Computed values

Q: What does r2SCAN with HSE06 band edges give for beryllium on the germanium site in GeSi3 [#115] (an ordered alloy, with the pure elements as reservoirs) (remark: not checked against measurements)?
A: The defect formation energy E^f for a mid-gap Fermi level is 1.88 eV and the equilibrium charge state for a mid-gap Fermi level is -2 e.

Q: What does r2SCAN with HSE06 band edges give for ruthenium at an interstitial site in 3C-carborundum [#216] (with the pure elements as reservoirs) (remark: a lower state may be missing; not checked against measurements)?
A: The defect formation energy E^f for a mid-gap Fermi level is 6.28 eV and the equilibrium charge state for a mid-gap Fermi level is 2 e.

Q: What does r2SCAN with HSE06 band edges give for antimony on the barium site in tetragonal barium metatitanate (with the pure elements as reservoirs) (remark: the perfect host is probably unstable at 0 K; not checked against measurements)?
A: The defect formation energy E^f for a mid-gap Fermi level is 3.94 eV and the equilibrium charge state for a mid-gap Fermi level is 1 e.

Task: estimate the DFT-HSE06 result for C on Hf's site in HfZrO4 [P21] (an ordered alloy, with the pure elements as reservoirs) (remark: a hybrid suits this metal reservoir poorly; not checked against measurements).
Answer: defect formation energy E^f for a mid-gap Fermi level 8.92 eV, equilibrium charge state for a mid-gap Fermi level 0.00 e, energy of formation for net charge +4 with the electron chemical potential at the VBM 5.57 eV, energy of formation for net charge +3 with the electron chemical potential at the VBM 6.25 eV, energy of formation for net charge +2 with the electron chemical potential at the VBM 7.00 eV and energy of formation for net charge 0 with the electron chemical potential at the VBM 8.92 eV

Q: What does DFT-HSE06 give for interstitial B in β-Si3N4 [P63/m] (with the pure elements as reservoirs) (remark: a lower state may be missing; the guest may have taken a host atom's site; not checked against measurements)?
A: The defect formation energy E^f for a mid-gap Fermi level is 5.26 eV, the equilibrium charge state for a mid-gap Fermi level is 1 e, the energy of formation for net charge +1 with the electron chemical potential at the VBM is 2.37 eV and the energy of formation for net charge 0 with the electron chemical potential at the VBM is 5.86 eV.

Task: estimate the rev-vdW-DF2 with HSE06 band edges result for copper on the molybdenum site in 3R-moly disulfide (with the pure elements as reservoirs) (remark: not checked against measurements).
Answer: defect formation energy E^f for a mid-gap Fermi level 5.80 eV and equilibrium charge state for a mid-gap Fermi level -1 e

Task: estimate the DFT-HSE06 result for Gd on Si's site in Si2CN4 [Aea2] (with the pure elements as reservoirs) (remark: the guest's 4f shell is frozen; not checked against measurements).
Answer: defect formation energy E^f for a mid-gap Fermi level 0.47 eV, equilibrium charge state for a mid-gap Fermi level -1 e, energy of formation for net charge +3 with the electron chemical potential at the VBM 1.43 eV, energy of formation for net charge 0 with the electron chemical potential at the VBM 2.51 eV and energy of formation for net charge -1 with the electron chemical potential at the VBM 3.38 eV

Q: What does rev-vdW-DF2 with HSE06 band edges give for hydrogen at an interstitial site in 2H-molybdenum(IV) selenide (with the pure elements as reservoirs) (remark: not checked against measurements)?
A: The defect formation energy E^f for a mid-gap Fermi level is 0.79 eV and the equilibrium charge state for a mid-gap Fermi level is 1 e.